Simulation summary

r2SCAN run on diamond (carbon), nitrogen–vacancy centre (NC–VC), μ_tot(q = -1) = 2 μB, μ_tot(q = -2) = 1 μB (remark: this method missed its lab check) finished: (-1/-2) double acceptor level above the valence band = 4.31 eV, (-1/-2) double acceptor level below the conduction band = 0.05 eV
HISS run on monoclinic hafnium oxide, N-for-O substitution adjacent to an O monovacancy (NO–VO), 4-fold Hf-coordinated O site (mean distance 2.20 Å) and 3-fold Hf-coordinated O site (mean distance 2.08 Å), total magnetic moment 1 μB for q = +2 and 0 μB for q = +1, metastable configuration for q = +2 (remark: one charge is never the lowest (negative U); this method missed its lab check) finished: (+2/+1) double donor level above the valence band = 1.39 eV, (+2/+1) double donor level below the conduction band = 5.18 eV
r²SCAN+rVV10 with HSE06 band edges run on sphalerite-type cadmium telluride, interstitial B atom (B_i) (remark: a lower state may be missing; spin-orbit coupling matters here, and is left out) finished: (+3/+1) transition level above the valence band = 0.35 eV, (+3/+1) transition level below the conduction band = 1.22 eV
DD-r²SCAN run on 3C-silicon carbide (F-43m), Al-for-Si substitution adjacent to a B-for-C substitution (AlSi–BC), energetically preferred configuration in each charge state (remark: not checked against measurements) finished: (0/-1) acceptor level above the valence band = 1.07 eV, pressure coefficient of the (0/-1) transition level relative to the valence band maximum = 1 meV/GPa, pressure dependence of the (0/-1) level depth below E_C, d(E_C − E_T)/dP = -3 meV/GPa
HSE06 run on β-silicon nitride (P63/m), C-for-N substitution adjacent to an interstitial H atom (C_N–H_i), N site type: 3 × Si at mean 1.74 Å, spin polarization 1 μB at q = -1 and 0 μB at q = -2, metastable minimum used for q = -2 (remark: one charge is never the lowest (negative U); the pair isn't bound at some charges) finished: (-1/-2) double acceptor level above the valence band = 5.34 eV, (-1/-2) double acceptor level below the conduction band = 0.43 eV
HSE06 run on HfZrO4 (HZO) (P21), Ca-for-Zr substitution (CaZr), atomically ordered alloy (remark: the host's gap may be too narrow) finished: (0/-2) transition level above the valence band = 1.10 eV, (0/-2) transition level below the conduction band = 4.64 eV
r2SCAN run on 2H-aluminum nitride, Sc-for-Al substitution adjacent to an Al monovacancy (ScAl–VAl), μ_tot(q = -1) = 2 μB, μ_tot(q = -2) = 1 μB (remark: this method missed its lab check) finished: (-1/-2) double acceptor level above the valence band = 1.91 eV, (-1/-2) double acceptor level below the conduction band = 2.99 eV
DD-r²SCAN run on diamond-cubic germanium, substitutional In impurity adjacent to an interstitial F atom (In_Ge–F_i), energetically preferred configuration in each charge state (remark: the pair may not be bound) finished: (0/-2) transition level above the valence band = 0.49 eV, pressure coefficient of the (0/-2) transition level relative to the valence band maximum = -20 meV/GPa, pressure dependence of the (0/-2) level depth below E_C, d(E_C − E_T)/dP = 68 meV/GPa